Simulation summary

LDA gives LaCu (Cmcm) a theoretical bandgap energy of 0.00 eV.
r²SCAN gives Cs2GeF6 (Fm-3m) a theoretical bandgap energy of 7.27 eV.
HISS+SOC gives Cs4AgI3 (Cmmm) (2 GPa) a theoretical bandgap energy of 2.61 eV.
RS-DDH gives AlPSiSe (P3m1) a theoretical bandgap energy of 1.50 eV.
DSH predicts that TaIrSi (F-43m) has a theoretical bandgap energy of 1.31 eV.
r²SCAN predicts that CaPdRhGe2 (I-4m2) has a theoretical bandgap energy of 0.00 eV.
GW (G₀W₀@r²SCAN) predicts that nickel perrhenate (NiRe2O8) (P-3m1) (ε_biax = +2% in the (0001) plane) has a theoretical bandgap energy of 4.95 eV.
HSE gives YInAl2N4 (I-4) a theoretical bandgap energy of 3.05 eV.
HSE predicts that beryllium oxide (BeO) (P42/mnm) (ε_biax = -1% in the (110) plane) has a theoretical bandgap energy of 9.18 eV. Experiment gives unstrained BeO (P63mc) a band gap of 10.6 eV.
HSE gives Pb3Ge2Sn (Imm2) a theoretical bandgap energy of 0.00 eV.
rSCAN predicts that InYCu4 (F-43m) has a theoretical bandgap energy of 0.00 eV.
vdW-DF-cx predicts that Li2AuBr (Fm-3m) has a theoretical bandgap energy of 0.29 eV.
r²SCAN+D3(BJ) gives AsAt3 (R-3) (at 6 GPa) a theoretical bandgap energy of 1.31 eV.
PBEsol+DMFT predicts that Ru2As3Bi (Pm) has a theoretical bandgap energy of 0.00 eV.
HSE gives Mg3ZnO4 (P-6m2) a theoretical bandgap energy of 4.11 eV.
HSE gives Mg2Cd3S5 (Imm2) (ε_biax = +1% in the (100) plane) a theoretical bandgap energy of 2.67 eV.